{"compound": "non-crystalline SiCN hydrogenated to 39 at.% H (cell formula Si36N22C28H54)", "system": "one Kr atom", "method": "transition-state theory on r2SCAN on r2SCAN+rVV10 geometries", "remark": "not checked against measurements; the glass is a bond-switching model; uncertain by an order of magnitude or more; a real film may be far more permeable", "lg P at 25 °C (permeability P in mol/(m·s·Pa), dilute permeant, median over 5 cells)": -34.8, "lg P at 200 °C (permeability P in mol/(m·s·Pa), dilute permeant, median over 5 cells)": -27.2, "lg P at 400 °C (permeability P in mol/(m·s·Pa), dilute permeant, median over 5 cells)": -23.3}
{"compound": "amorphous porous organosilicate (SiCOH) with a 2:3 molar ratio of methyl groups to silicon (Si27C18O45H54 structural model)", "system": "one HF molecule, at one cell's bottleneck, centred 2.56 Å from the nearest atom of the undisturbed glass, closest contact H to H 1.92 Å", "method": "transition-state theory on r2SCAN+rVV10", "remark": "not checked against measurements; the glass is a bond-switching model; a lower path may be missing; uncertain by an order of magnitude or more; a real film may be far more permeable", "log10 of that cell's dilute-gas permeability in mol/(m s Pa) at 200 °C": -11.7, "log10 of that cell's dilute-gas permeability in mol/(m s Pa) at 400 °C": -12.1}
{"compound": "amorphous Zr2Al2O7", "system": "one He atom", "method": "transition-state theory on PBE0-D3(BJ) on r2SCAN+rVV10 geometries", "remark": "not checked against measurements; a learned potential made the glass; uncertain by an order of magnitude or more; a real film may be far more permeable", "lg P at 25 °C (permeability P in mol/(m·s·Pa), dilute permeant, median over 5 cells)": -47.2, "lg P at 200 °C (permeability P in mol/(m·s·Pa), dilute permeant, median over 5 cells)": -34.7, "lg P at 400 °C (permeability P in mol/(m·s·Pa), dilute permeant, median over 5 cells)": -28.4}
{"compound": "normal-density amorphous SiO2 generated by bond switching", "system": "one CH4 molecule, at one cell's bottleneck, in a ring of 7 Si and 7 O atoms, centred 2.22 Å from the nearest atom of the undisturbed glass, closest contact H to O 2.11 Å", "method": "transition-state theory on r2SCAN+rVV10", "remark": "not checked against measurements; the glass is a bond-switching model; uncertain by an order of magnitude or more; a real film may be far more permeable", "log10 of that cell's dilute-gas permeability in mol/(m s Pa) at 25 °C": -46.9, "log10 of that cell's dilute-gas permeability in mol/(m s Pa) at 200 °C": -35.3, "log10 of that cell's dilute-gas permeability in mol/(m s Pa) at 400 °C": -29.4, "log10 of that cell's dilute-gas permeability in mol/(m s Pa) at 900 °C": -23.4}
{"compound": "silicon (amorphous, hydrogenated, 10 at.% H, cell formula H12Si108)", "system": "one N2 molecule", "method": "transition-state theory on r2SCAN on r2SCAN+rVV10 geometries", "remark": "not checked against measurements; a learned potential made the glass; for the intact gas, which may also react with the glass; may be too low, as a cell with no path isn't counted; uncertain by an order of magnitude or more; a real film may be far more permeable; in some cells the gas is partly an ion, which semilocal DFT favours", "lg P at 25 °C (permeability P in mol/(m·s·Pa), dilute permeant, median over 3 cells)": -63.8, "lg P at 200 °C (permeability P in mol/(m·s·Pa), dilute permeant, median over 3 cells)": -46.0, "lg P at 400 °C (permeability P in mol/(m·s·Pa), dilute permeant, median over 3 cells)": -36.9}
{"compound": "a-SiC:H (42 at.% H, Si40C44H60)", "system": "one HF molecule, at one cell's bottleneck, centred 1.68 Å from the nearest atom of the undisturbed glass, closest contact H to H 1.30 Å", "method": "transition-state theory on r2SCAN+rVV10", "remark": "not checked against measurements; the glass is a bond-switching model; uncertain by an order of magnitude or more; a real film may be far more permeable", "log10 of that cell's dilute-gas permeability in mol/(m s Pa) at 200 °C": -18.6, "log10 of that cell's dilute-gas permeability in mol/(m s Pa) at 400 °C": -17.5}
{"compound": "amorphous SiO2 network averaging 1/6 OH group per Si atom (model stoichiometry Si36O75H6)", "system": "one triplet O2 molecule", "method": "transition-state theory on r2SCAN on r2SCAN+rVV10 geometries", "remark": "not checked against measurements; the glass is a bond-switching model; the search can miss sites where the gas takes an electron or reacts; uncertain by an order of magnitude or more; a real film may be far more permeable", "lg P at 25 °C (permeability P in mol/(m·s·Pa), dilute permeant, median over 5 cells)": -31.0, "lg P at 200 °C (permeability P in mol/(m·s·Pa), dilute permeant, median over 5 cells)": -24.9, "lg P at 400 °C (permeability P in mol/(m·s·Pa), dilute permeant, median over 5 cells)": -21.7}
{"compound": "borophosphosilicate glass with three B and two P to 14 Si (modelled as Si28B6P4O75)", "system": "one triplet O2 molecule, at one cell's bottleneck, in a ring of 9 Si, 2 B and 11 O atoms, centred 2.05 Å from the nearest atom of the undisturbed glass, closest contact O to B 2.48 Å", "method": "transition-state theory on r2SCAN+rVV10", "remark": "not checked against measurements; the glass is a bond-switching model; the search can miss sites where the gas takes an electron or reacts; uncertain by an order of magnitude or more; a real film may be far more permeable", "log10 of that cell's dilute-gas permeability in mol/(m s Pa) at 25 °C": -27.6, "log10 of that cell's dilute-gas permeability in mol/(m s Pa) at 200 °C": -22.9, "log10 of that cell's dilute-gas permeability in mol/(m s Pa) at 400 °C": -20.4, "log10 of that cell's dilute-gas permeability in mol/(m s Pa) at 900 °C": -17.9}
{"compound": "amorphous Si28B24N54C8H10 cell representing SiBCN with 8 at.% H", "system": "one HF molecule, at one cell's bottleneck, centred 2.05 Å from the nearest atom of the undisturbed glass, closest contact H to N 2.08 Å", "method": "transition-state theory on r2SCAN+rVV10", "remark": "not checked against measurements; the glass is a bond-switching model; may hold only below about 10^-2 Pa; for the intact gas, which may also react with the glass; the gas reacts beyond the saddle; uncertain by an order of magnitude or more; a real film may be far more permeable", "log10 of that cell's dilute-gas permeability in mol/(m s Pa) at 25 °C": -13.8}
{"compound": "amorphous Si40O40N18C10H14 cell representing SiOCN with 11 at.% H", "system": "one CH4 molecule, at one cell's bottleneck, in a ring of 9 Si, 6 N and 3 O atoms, centred 1.74 Å from the nearest atom of the undisturbed glass, closest contact H to H 1.84 Å", "method": "transition-state theory on r2SCAN+rVV10", "remark": "not checked against measurements; the glass is a bond-switching model; uncertain by an order of magnitude or more; a real film may be far more permeable", "log10 of that cell's dilute-gas permeability in mol/(m s Pa) at 200 °C": -29.7, "log10 of that cell's dilute-gas permeability in mol/(m s Pa) at 400 °C": -25.3}
{"compound": "organosilicate glass (SiCOH) with CH3/Si = 1 (Si22C22O33H66 model)", "system": "one HF molecule, at one cell's bottleneck, centred 1.2 Å from the nearest atom of the undisturbed glass, closest contact H to O 1.58 Å", "method": "transition-state theory on r2SCAN+rVV10", "remark": "not checked against measurements; the glass is a bond-switching model; one of the path's saddles is unconfirmed, so the barrier may be too low; a lower path may be missing; uncertain by an order of magnitude or more; a real film may be far more permeable", "log10 of that cell's dilute-gas permeability in mol/(m s Pa) at 200 °C": -13.1, "log10 of that cell's dilute-gas permeability in mol/(m s Pa) at 400 °C": -13.7}
{"compound": "SiOₓ (amorphous, x = 1.5, cell formula Si44O66)", "system": "one H2O molecule", "method": "transition-state theory on r2SCAN+rVV10", "remark": "not checked against measurements; the glass is a bond-switching model; uncertain by an order of magnitude or more; a real film may be far more permeable", "lg P at 200 °C (permeability P in mol/(m·s·Pa), dilute permeant, median over 5 cells)": -19.2, "lg P at 400 °C (permeability P in mol/(m·s·Pa), dilute permeant, median over 5 cells)": -18.2, "lg P at 900 °C (permeability P in mol/(m·s·Pa), dilute permeant, median over 5 cells)": -17.1}
{"compound": "sp²-bonded a-BN", "system": "one Kr atom", "method": "transition-state theory on PBE0-D3(BJ) on r2SCAN+rVV10 geometries", "remark": "not checked against measurements; the glass is a bond-switching model; uncertain by an order of magnitude or more; a real film may be far more permeable", "lg P at 25 °C (permeability P in mol/(m·s·Pa), dilute permeant, median over 5 cells)": -93.2, "lg P at 200 °C (permeability P in mol/(m·s·Pa), dilute permeant, median over 5 cells)": -64.2, "lg P at 400 °C (permeability P in mol/(m·s·Pa), dilute permeant, median over 5 cells)": -49.5}
{"compound": "amorphous-phase Ta2O5", "system": "one He atom, at one cell's bottleneck, in a ring of 5 Ta and 5 O atoms, centred 1.8 Å from the nearest atom of the undisturbed glass, closest contact He to O 2.06 Å", "method": "transition-state theory on r2SCAN+rVV10", "remark": "not checked against measurements; a learned potential made the glass; the barrier is only a lower bound for its path; uncertain by an order of magnitude or more; a real film may be far more permeable", "log10 of that cell's dilute-gas permeability in mol/(m s Pa) at 25 °C": -32.5, "log10 of that cell's dilute-gas permeability in mol/(m s Pa) at 200 °C": -25.3, "log10 of that cell's dilute-gas permeability in mol/(m s Pa) at 400 °C": -21.7}
{"compound": "amorphous silicon oxycarbide with 9% C and no H (modelled as Si42C10O64)", "system": "one CO molecule", "method": "transition-state theory on r2SCAN on r2SCAN+rVV10 geometries", "remark": "not checked against measurements; the glass is a bond-switching model; for the intact gas, which may also react with the glass; uncertain by an order of magnitude or more; a real film may be far more permeable", "lg P at 25 °C (permeability P in mol/(m·s·Pa), dilute permeant, median over 5 cells)": -28.6, "lg P at 200 °C (permeability P in mol/(m·s·Pa), dilute permeant, median over 5 cells)": -23.7, "lg P at 400 °C (permeability P in mol/(m·s·Pa), dilute permeant, median over 5 cells)": -21.2, "lg P at 900 °C (permeability P in mol/(m·s·Pa), dilute permeant, median over 5 cells)": -18.5}
{"compound": "organosilicate glass (SiCOH) with CH3/Si = 1/3 (Si30C10O55H30 model)", "system": "one H2O molecule", "method": "transition-state theory on r2SCAN+rVV10", "remark": "not checked against measurements; the glass is a bond-switching model; may hold only below about 10^4 Pa; uncertain by an order of magnitude or more; a real film may be far more permeable; in some cells one of the path's saddles is unconfirmed, so the barrier may be too low, or a lower path may be missing", "lg P at 25 °C (permeability P in mol/(m·s·Pa), dilute permeant, median over 5 cells)": -15.5}
{"compound": "amorphous-phase TiSi2O6", "system": "one H2 molecule", "method": "transition-state theory on r2SCAN on r2SCAN+rVV10 geometries", "remark": "not checked against measurements; a learned potential made the glass; uncertain by an order of magnitude or more; a real film may be far more permeable", "lg P at 25 °C (permeability P in mol/(m·s·Pa), dilute permeant, median over 5 cells)": -21.9, "lg P at 200 °C (permeability P in mol/(m·s·Pa), dilute permeant, median over 5 cells)": -18.6, "lg P at 400 °C (permeability P in mol/(m·s·Pa), dilute permeant, median over 5 cells)": -16.9, "lg P at 900 °C (permeability P in mol/(m·s·Pa), dilute permeant, median over 5 cells)": -15.1}
{"compound": "non-crystalline SiCN hydrogenated to 21 at.% H (cell formula Si46N32C26H28)", "system": "one HCl molecule", "method": "transition-state theory on rev-vdW-DF2 on r2SCAN+rVV10 geometries", "remark": "not checked against measurements; the glass is a bond-switching model; may hold only below about 10^2 Pa; for the intact gas, which may also react with the glass; may be too low, as a cell with no path isn't counted; uncertain by an order of magnitude or more; a real film may be far more permeable", "log10 of the permeability in mol/(m s Pa) (dilute gas, 25 °C, median from one cell)": -31.1}
{"compound": "FSG dielectric (SiOF) with [F] = 7 at.% (Si36F8O68)", "system": "one Ar atom", "method": "transition-state theory on r2SCAN+rVV10", "remark": "not checked against measurements; the glass is a bond-switching model; may hold only below about 10^5 Pa; uncertain by an order of magnitude or more; a real film may be far more permeable", "lg P at 25 °C (permeability P in mol/(m·s·Pa), dilute permeant, median over 5 cells)": -25.2}
{"compound": "organosilicate glass (SiCOH) with 25% of its bridges as Si-CH2-Si (Si32C16O48H32 model)", "system": "one He atom, at one cell's bottleneck, in a ring of 7 Si, 1 C and 6 O atoms, centred 2.03 Å from the nearest atom of the undisturbed glass, closest contact He to O 2.25 Å", "method": "transition-state theory on r2SCAN+rVV10", "remark": "not checked against measurements; the glass is a bond-switching model; uncertain by an order of magnitude or more; a real film may be far more permeable", "log10 of that cell's dilute-gas permeability in mol/(m s Pa) at 25 °C": -19.4, "log10 of that cell's dilute-gas permeability in mol/(m s Pa) at 200 °C": -17.1, "log10 of that cell's dilute-gas permeability in mol/(m s Pa) at 400 °C": -15.9}
{"compound": "amorphous-phase ZrO2", "system": "one Kr atom, at one cell's bottleneck, in a ring of 5 Zr and 5 O atoms, centred 1.78 Å from the nearest atom of the undisturbed glass, closest contact Kr to O 2.50 Å", "method": "transition-state theory on r2SCAN+rVV10", "remark": "not checked against measurements; a learned potential made the glass; bonds of the glass change; a lower path may be missing; uncertain by an order of magnitude or more; a real film may be far more permeable", "log10 of that cell's dilute-gas permeability in mol/(m s Pa) at 25 °C": -125.0, "log10 of that cell's dilute-gas permeability in mol/(m s Pa) at 200 °C": -84.2, "log10 of that cell's dilute-gas permeability in mol/(m s Pa) at 400 °C": -63.5}
{"compound": "amorphous C96H54 (a-C:H, [H] = 36 at.%)", "system": "one triplet O2 molecule", "method": "transition-state theory on rev-vdW-DF2 on r2SCAN+rVV10 geometries", "remark": "not checked against measurements; the glass is a bond-switching model; the search can miss sites where the gas takes an electron or reacts; uncertain by an order of magnitude or more; a real film may be far more permeable; in some cells a lower path may be missing, or another electronic state may be lower, or the top is approximate, as no saddle converged", "lg P at 200 °C (permeability P in mol/(m·s·Pa), dilute permeant, median over 5 cells)": -29.1, "lg P at 400 °C (permeability P in mol/(m·s·Pa), dilute permeant, median over 5 cells)": -24.9}
{"compound": "amorphous InGaZnO4", "system": "one H2 molecule, at one cell's bottleneck, in a ring of 2 Ga, 1 In, 1 Zn and 4 O atoms, centred 1.75 Å from the nearest atom of the undisturbed glass, closest contact H to O 1.88 Å", "method": "transition-state theory on r2SCAN+rVV10", "remark": "not checked against measurements; a learned potential made the glass; for the intact gas, which may also react with the glass; a lower path may be missing; uncertain by an order of magnitude or more; a real film may be far more permeable", "log10 of that cell's dilute-gas permeability in mol/(m s Pa) at 25 °C": -45.9, "log10 of that cell's dilute-gas permeability in mol/(m s Pa) at 200 °C": -34.0, "log10 of that cell's dilute-gas permeability in mol/(m s Pa) at 400 °C": -28.0}
{"compound": "phosphosilicate glass with one P to eight Si (modelled as Si32P4O74)", "system": "one HF molecule, at one cell's bottleneck, in a ring of 8 Si, 1 P and 9 O atoms, centred 2.24 Å from the nearest atom of the undisturbed glass, closest contact H to O 1.51 Å", "method": "transition-state theory on r2SCAN+rVV10", "remark": "not checked against measurements; the glass is a bond-switching model; uncertain by an order of magnitude or more; a real film may be far more permeable", "log10 of that cell's dilute-gas permeability in mol/(m s Pa) at 200 °C": -15.9, "log10 of that cell's dilute-gas permeability in mol/(m s Pa) at 400 °C": -15.7, "log10 of that cell's dilute-gas permeability in mol/(m s Pa) at 900 °C": -15.4}
{"compound": "amorphous Nb2O5", "system": "one Ar atom", "method": "transition-state theory on PBE0-D3(BJ) on r2SCAN+rVV10 geometries", "remark": "not checked against measurements; a learned potential made the glass; uncertain by an order of magnitude or more; a real film may be far more permeable; in some cells the top is approximate, as no saddle converged", "lg P at 25 °C (permeability P in mol/(m·s·Pa), dilute permeant, median over 5 cells)": -53.8, "lg P at 200 °C (permeability P in mol/(m·s·Pa), dilute permeant, median over 5 cells)": -39.2, "lg P at 400 °C (permeability P in mol/(m·s·Pa), dilute permeant, median over 5 cells)": -31.7}
{"compound": "amorphous-phase Si4O5N2", "system": "one CO2 molecule", "method": "transition-state theory on rev-vdW-DF2 on r2SCAN+rVV10 geometries", "remark": "not checked against measurements; a learned potential made the glass; for the intact gas, which may also react with the glass; uncertain by an order of magnitude or more; a real film may be far more permeable", "lg P at 25 °C (permeability P in mol/(m·s·Pa), dilute permeant, median over 5 cells)": -42.7, "lg P at 200 °C (permeability P in mol/(m·s·Pa), dilute permeant, median over 5 cells)": -32.7, "lg P at 400 °C (permeability P in mol/(m·s·Pa), dilute permeant, median over 5 cells)": -27.6, "lg P at 900 °C (permeability P in mol/(m·s·Pa), dilute permeant, median over 5 cells)": -22.4}